Simulation summary

vapor-phase conversion of TiF4 to Ti((CH3)3CNH)F3 by protonolysis with (CH3)3CNH2 (byproduct HF); CCSD(T)//ωB97X-D3(BJ) (remark: the same calculation in ωB97M-V missed its lab check on transition metals' reaction enthalpies); enthalpy change from reactants to products at 298 K 60.2 kJ/mol
gas-phase addition of CH3OH to MoOCl4 to form Mo(CH3O)(OH)Cl4; r2SCAN-D4//ωB97X-D3(BJ) (remark: not checked against measurements); enthalpy change from reactants to products at 298 K -15.5 kJ/mol
gas-phase reaction PH2(hmds) → PH + SiMe3(NHSiMe3), hmds: bis(trimethylsilyl)amido; PBE0-D3(BJ) (remark: not checked against measurements); reaction enthalpy change, ΔH_rxn (298 K) 197.9 kJ/mol; entropy change of the reaction at 298 K and 1 bar 167 J/(mol K)
homogeneous gas-phase silylation step SiBr4 + SiH4 → SiH3SiBr3 + HBr; CCSD(T)//ωB97X-D3(BJ) (remark: not checked against measurements); enthalpy change from reactants to products at 298 K 73.0 kJ/mol
gas-phase reaction NbBr5 → NbBr4 + Br; optB88-vdW//PBE0-D3(BJ) (remark: not checked against measurements); molar enthalpy of reaction at 298 K 245.7 kJ/mol
the gas-phase reaction AlMe3 + NH3 → AlMe2(NH2) + CH4; PBE0-D3(BJ) (remark: not checked against measurements); reaction enthalpy change, ΔH_rxn (298 K) -97.2 kJ/mol; entropy change of the reaction at 298 K and 1 bar -18 J/(mol K)
the gas-phase reaction InH2Cl → InH + HCl; ωB97M-V//PBE0-D3(BJ) (remark: not checked against measurements); reaction enthalpy change, ΔH_rxn (298 K) 130.2 kJ/mol; Gibbs free energy of reaction at 298 K and 1 bar 95 kJ/mol; Gibbs free energy of reaction at 500 K and 1 bar 71 kJ/mol; Gibbs free energy of reaction at 700 K and 1 bar 48 kJ/mol
gas-phase reaction AlMe2(vinyl) → AlHMe2 + C2H2; ωB97M-V//PBE0-D3(BJ) in PySCF (remark: not checked against measurements); reaction enthalpy change, ΔH_rxn (298 K) 184.8 kJ/mol
gas-phase reaction SnMe3(OEt) → SnHMe3 + MeCHO; ωB97M-V//PBE0-D3(BJ) (remark: not checked against measurements); reaction enthalpy change, ΔH_rxn (298 K) 92.8 kJ/mol; Gibbs free energy of reaction at 298 K and 1 bar 46 kJ/mol; Gibbs free energy of reaction at 500 K and 1 bar 11 kJ/mol; Gibbs free energy of reaction at 700 K and 1 bar -24 kJ/mol
gas-phase reaction RuO4 + Si(OH)2(OSiH3)2 → RuO3(OSi(OH)(OSiH3)2)(OH), second reactant: a molecular model of a geminal silanol; surface modeled: silica; PW6B95-D3(BJ)//ωB97X-D3(BJ) (remark: not checked against measurements; a species has a lower, rearranged form); enthalpy change from reactants to products at 298 K 95.8 kJ/mol
gas-phase reaction ZrF4 + N2H4 → Zr(NH2NH)F3 + HF; r2SCAN-D4//ωB97X-D3(BJ) (remark: the same calculation in ωB97M-V missed its lab check on transition metals' reaction enthalpies); enthalpy change from reactants to products at 298 K 63.2 kJ/mol
vapor-phase conversion of Al(CH3)3 to Al(N(CH3)2)(CH3)2 by protonolysis with HN(CH3)2 (byproduct CH4); ωB97M-V//ωB97X-D3(BJ); enthalpy change from reactants to products at 298 K -100.1 kJ/mol; Gibbs free energy of the products relative to the reactants at 100 °C and 1 bar -86.0 kJ/mol; Gibbs free energy of the products relative to the reactants at 200 °C and 1 bar -82.4 kJ/mol; Gibbs free energy of the products relative to the reactants at 300 °C and 1 bar -78.8 kJ/mol; Gibbs free energy of the products relative to the reactants at 400 °C and 1 bar -75.2 kJ/mol
RuF5 + AlH(CH3)2 → RuHF4 + Al(CH3)2F (gas-phase ligand exchange); ωB97M-V//ωB97X-D3(BJ) (remark: not checked against measurements); enthalpy change from reactants to products at 298 K -289.7 kJ/mol; Gibbs free energy of the products relative to the reactants at 100 °C and 1 bar -291.7 kJ/mol; Gibbs free energy of the products relative to the reactants at 200 °C and 1 bar -292.1 kJ/mol; Gibbs free energy of the products relative to the reactants at 300 °C and 1 bar -292.4 kJ/mol; Gibbs free energy of the products relative to the reactants at 400 °C and 1 bar -292.7 kJ/mol
the gas-phase reaction ZnBr2 → ZnBr + Br; rev-vdW-DF2//PBE0-D3(BJ); molar enthalpy of reaction at 298 K 355.6 kJ/mol
gas-phase oxidative addition (OA) step [Ir(acac)(CO)2] + CH3OH → [IrH(CH3O)(acac)(CO)2], acac: acetylacetonate; PW6B95-D3(BJ)//ωB97X-D3(BJ) (remark: the same calculation in ωB97M-V missed its lab check on transition metals' reaction enthalpies); enthalpy change from reactants to products at 298 K 47.7 kJ/mol
gas-phase abstraction Ru(C2H5)Cp(CO)2 + H → Ru(C2H4)Cp(CO)2 + H2; r2SCAN-D4//ωB97X-D3(BJ) (remark: the same calculation in ωB97M-V missed its lab check on transition metals' reaction enthalpies); enthalpy change from reactants to products at 298 K -69.3 kJ/mol
gas-phase reaction BiPh3 + H2O → BiPh2(OH) + C6H6; ωB97M(2)//PBE0-D3(BJ) (remark: not checked against measurements); reaction enthalpy change, ΔH_rxn (298 K) -19.7 kJ/mol
the gas-phase protolysis WF6 + HI → WF5I + HF; CCSD(T)//ωB97X-D3(BJ) (remark: the same calculation in ωB97M-V missed its lab check on transition metals' reaction enthalpies); enthalpy change from reactants to products at 298 K 53.6 kJ/mol
gas-phase reaction HF + cyclo[CH2SiH2CH2SiH2] → CH3SiH2CH2SiH2F, second reactant: a molecular model of a carbosilane ring of two Si; surface modeled: a low-k organosilicate; PW6B95-D3(BJ)//ωB97X-D3(BJ) (remark: not checked against measurements); enthalpy change from reactants to products at 298 K -210.1 kJ/mol
gas-phase reaction cyclo[C(CH2CH3)(SiCl3)CHCHCHCH] → cyclo[C(CHCH3)CHCHCHCH] + SiHCl3; PBE0-D3(BJ) (remark: not checked against measurements); molar enthalpy of reaction at 298 K 125.1 kJ/mol; Δ_rS(298 K, 1 bar) 182 J/(mol K)
gas-phase reaction Ba(NEtMe)2 → Ba(NHMe)(NEtMe) + C2H4; CCSD(T)//PBE0-D3(BJ) (remark: not checked against measurements); reaction enthalpy change, ΔH_rxn (298 K) 81.7 kJ/mol
TiI4 + AlCl3 → TiClI3 + AlCl2I (gas-phase ligand exchange); PBE0-D3(BJ)//ωB97X-D3(BJ) (remark: not checked against measurements); enthalpy change from reactants to products at 298 K 1.2 kJ/mol
the gas-phase insertion CrO2Cl2 + SiH2 → CrO2(SiH2Cl)Cl; r2SCAN-D4//ωB97X-D3(BJ) (remark: the same calculation in ωB97M-V missed its lab check on transition metals' reaction enthalpies; a species has a lower, rearranged form); enthalpy change from reactants to products at 298 K -267.3 kJ/mol
gas-phase reaction BH3 + H2O → BH2(OH) + H2; r2SCAN-D4//PBE0-D3(BJ); reaction enthalpy change, ΔH_rxn (298 K) -140.7 kJ/mol
gas-phase reaction Al(CH3)3 + CH3OH → Al(CH3O)(CH3)2 + CH4; ωB97M-V//ωB97X-D3(BJ); enthalpy change from reactants to products at 298 K -145.6 kJ/mol; Gibbs free energy of the products relative to the reactants at 100 °C and 1 bar -138.1 kJ/mol; Gibbs free energy of the products relative to the reactants at 200 °C and 1 bar -136.0 kJ/mol; Gibbs free energy of the products relative to the reactants at 300 °C and 1 bar -133.7 kJ/mol; Gibbs free energy of the products relative to the reactants at 400 °C and 1 bar -131.4 kJ/mol
gas-phase reaction Al(CH3)3 + Si(OH)(NH2)3 → Al(OSi(NH2)3)(CH3)2 + CH4, second reactant: a molecular model of a silanol on nitride; surface modeled: silicon nitride; CCSD(T)//ωB97X-D3(BJ) (remark: not checked against measurements; the new group bends back onto the metal, which a surface may not allow); enthalpy change from reactants to products at 298 K -211.0 kJ/mol
reaction Mo(N(CH3)2)4(g) + SiH4(g) → Mo(N(CH3)2)3(SiH3)(g) + HN(CH3)2(g); r2SCAN-D4//ωB97X-D3(BJ) (remark: not checked against measurements; a ground state's spin is unsure); enthalpy change from reactants to products at 298 K 45.1 kJ/mol
the gas-phase abstraction Ir(EtCp)(cod) + OH → Ir(cyclo[CH2CH2CHCHCH2CHCHCH])(EtCp) + H2O, cod: 1,5-cyclooctadiene; ωB97M-V//ωB97X-D3(BJ) (remark: this method missed its lab check on transition metals' reaction enthalpies); enthalpy change from reactants to products at 298 K -105.6 kJ/mol; Gibbs free energy of the products relative to the reactants at 100 °C and 1 bar -111.3 kJ/mol; Gibbs free energy of the products relative to the reactants at 200 °C and 1 bar -113.2 kJ/mol; Gibbs free energy of the products relative to the reactants at 300 °C and 1 bar -115.1 kJ/mol; Gibbs free energy of the products relative to the reactants at 400 °C and 1 bar -117.0 kJ/mol
the gas-phase reaction Sr(NEtMe)2 → SrH(NEtMe) + MeN=CHMe; ωB97M(2)//PBE0-D3(BJ) (remark: not checked against measurements); reaction enthalpy change, ΔH_rxn (298 K) 152.2 kJ/mol
gas-phase reaction TiCp2Cl2 + SiH4 → TiCp2HCl + SiH3Cl; PBE0-D3(BJ) (remark: not checked against measurements); reaction enthalpy change, ΔH_rxn (298 K) 29.5 kJ/mol; entropy change of the reaction at 298 K and 1 bar 25 J/(mol K)
gas-phase reaction cyclo[C(CH2CH3)(SiI3)CHCHCHCH] → cyclo[CHCHCHCHCI(CH2CH3)] + SiI2; r2SCAN-D4//PBE0-D3(BJ) (remark: not checked against measurements); molar enthalpy of reaction at 298 K 276.1 kJ/mol
gas-phase reaction AsH2(NiPr2) → AsH + HNiPr2; ωB97M(2)//PBE0-D3(BJ) (remark: not checked against measurements); reaction enthalpy change, ΔH_rxn (298 K) 118.0 kJ/mol